Sc4Se3S (Cmmm) by r2SCAN+rVV10 → calculated bandgap energy 0.0 eV
ScSe5 (Cmcm), (021) surface by DFT (LDA) → γ_surf 0.3 J m⁻²
Ca3Ga2Ge4O14 (C2), (100) surface by DFT (r2SCAN) → γ_surf 0.9 J m⁻²
LiYTe₂ (R3̄m), temperature: 300 by Boltzmann equation in r2SCAN → mean fractional phonon linewidth at T = 300 K from r²SCAN Boltzmann transport calculations 28.40 %
InGa₂AlO₆ (C2/c) by Boltzmann equation in r2SCAN → proportion of κL due to wave-like phonon tunnelling at 300 K (Boltzmann equation, r2SCAN) 2.68 %, ratio of maximum to minimum directional lattice thermal conductivity at 300 K from the Boltzmann transport equation with the r2SCAN functional 1.62, smallest principal value of the lattice thermal conductivity tensor at 300 K calculated with the r²SCAN functional 10.4 W m-1 K-1, mean fractional phonon linewidth at T = 300 K from r²SCAN Boltzmann transport calculations 1.17 %, κl,avg (300 K, phonon BTE, r2SCAN) 13.18 W m-1 K-1
Li₈CaZn₄ (I4/mmm) by DFT-PBEsol → resistivity of a square wire of width 8 nm at 300 K 13.3 micro-ohm cm
Mg₂HgZnS₄ (I4̄2m) by hybrid DFT (HSE06) → net spin moment 0.0 μB/atom
Zr₄Pd₂N (Fd3̄m) by DFT (r2SCAN) → B0 164 GPa
Nb3SiN (Cmcm) by DFT (r2SCAN) → B0 240 GPa
Hg2TiO4 (P4322) by hybrid DFT (HSE06) → mean atomic volume 14 Å³ per atom
MgHfB4 (Immm) by DFT (r2SCAN) → net spin moment 0.0 μB/atom
CdInAsS (P3m1) by r2SCAN+rVV10 → B0 61 GPa
Tl₂HgSnTe₄ (I4̄2m) by strained cells' stresses (r2SCAN+rVV10) → input longitudinal modulus for the AMSET calculation 46 GPa
KFeMo₂O₈ (P3̄m1) by r2SCAN+U → maximum local magnetic moment 4.05 μB, saturation magnetic polarisation Js 0.00 T, magnetic energy difference ΔE = E_other − EFM (lowest-energy other order) -1 meV per magnetic atom
Sr2GaGeP (P21/m) by hybrid DFT (HSE06) → calculated bandgap energy 0.4 eV
Gd₆WO₁₂ (R3̄) by Boltzmann equation in r2SCAN → proportion of κL due to wave-like phonon tunnelling at 300 K (Boltzmann equation, r2SCAN) 11.00 %, mean fractional phonon linewidth at T = 300 K from r²SCAN Boltzmann transport calculations 2.60 %
MgMnB₂O₅ (P1̄) by r2SCAN+U → calculated bandgap energy 4.1 eV
ScInSe₂ (R3̄m) by TASK → calculated difference between the minimum direct gap and the fundamental gap with the TASK functional 0.51 eV
La₃Pd₄ (R3̄) by DFT (r2SCAN) → mean atomic volume 23 Å³ per atom
HfAu₃ (Pmmn) by DFT (r2SCAN) → formation enthalpy -0.5 eV per atom
Bi₈Te₃ (R3̄m) by hybrid DFT (HSE06) → net spin moment 0.0 μB/atom
Ba₂Ni₅Si₄ (C2/m) by DFT (r2SCAN) → B0 74 GPa
TiWTc (Cmcm) by r2SCAN, with independent particles → film k at 248 nm 3.80, film refractive index at 248 nm 2.36
chalcopyrite silver gallium ditelluride, temperature: 300, bands: hse06, carriers: electrons, doping: 19 by AMSET without the carriers' screening of phonons (r2SCAN's bands fitted to HSE06's, with spin-orbit coupling) → S (AMSET, ne = 10¹⁹ cm⁻³, T = 300 K) -76 uV/K, maximum n-type power factor at 300 K (AMSET) 5.8 μW/(cm K²), maximum n-type power factor along the best axis at 300 K (AMSET) 5.9 μW/(cm K²), n-type power factor anisotropy at 300 K (AMSET, best-axis peak over worst-axis value at the same doping) 1.0, zT_max (n-type, 300 K, assumed κ_lat) 0.15
Hf2CuSi2 (C2/m) by DFT (r2SCAN) → middle principal plasma frequency normalised by the highest 0.84, solar absorption efficiency of a flat surface 48 %, light transmittance τv of a layer of thickness 10 nm under daylight illumination 24 %, Q_LSP (−ε′/ε″) at 633 nm 0.00, 633 nm reflectivity 49 %, ΔR between polarizations at 633 nm 6 points
CdZn3Te4 (P-43m) by hybrid DFT (HSE06) → net spin moment 0.0 μB/atom
Mg₃HgS₄ (P4̄3m) by hybrid DFT (HSE06) → calculated minimum direct energy gap 2.99 eV, calculated band gap with SOC 2.96 eV, mass per unit volume 3.56 g/cm³, signed distance to the hull of all other phases (positive above) 17 meV per atom
V₆AlSn (Pm3̄) by DFT (r2SCAN) → formation enthalpy -0.2 eV per atom
Sc₃GaO₆ (Cmc2₁) by DFT (r2SCAN) → B0 173 GPa
BaCaZr₂O₆ (Imm2) by DFT (r2SCAN) → mass per unit volume 5.42 g/cm³, signed distance to the hull of all other phases (positive above) 44 meV per atom, cohesive energy of the solid 6.81 eV per atom
Ti₄Ni₂P₃ (Amm2) by DFT (r2SCAN) → net spin moment 0.0 μB/atom
Ca₃YZn₄ (Amm2), (104) surface by DFT (r2SCAN) → γ_surf 0.8 J m⁻²